InxGa1−xAs (x = 0.6875)/In0.3125Al0.6875As0.625Sb0.375 heterojunction grown on In0.75Al0.25As(001) by HSE06+SOC -> conduction band offset (second layer relative to the first layer) 0.995 eV, valence band offset (first layer relative to the second layer) -0.0103 eV, calculated band gap of the first layer 0.405 eV, calculated band gap of the second layer 1.39 eV